Simulation summary

Task: estimate the PBEsol against the same mixture relaxed again result for rhombohedral Ti2Ta4Al7 (R-3m) (compare: mixture).
Answer: energy above the competing phase assemblage at the GGA-PBEsol level 55 meV atom⁻¹

Task: estimate the DFT (r2SCAN) result for Ni2ZnGa (Fm-3m).
Answer: enthalpy of formation -0.3 eV per atom

Q: What does the study of doping limits (r²SCAN+rVV10, against HSE06's band edges) give for Na3AlSe3 (P21/c)?
A: The n-type doping limit below the conduction band minimum is 0.45 eV, the E_pin(p-type) − E_VBM is 0.45 eV and the larger of the doping-limit offsets EC − E_lim(n) and E_lim(p) − EV is 0.45 eV.

Task: estimate the hybrid DFT (HSE06) result for orthorhombic RbBePO4 (Pna21).
Answer: magnetization M 0.0 μ_B/atom